{"compound": "melt-quenched amorphous InGaZnO4 (quench rate 270 K/ps)", "system": "O atom (bonded to 2 In and 2 Ga at 1.99 to 2.16 Å), sample 3, generated by quenching, no defect introduced", "method": "r2SCAN with semicore states", "remark": "such values missed their lab check; a learned potential made the glass", "quadrupole coupling C_Q of ¹⁷O [MHz]": 3.19}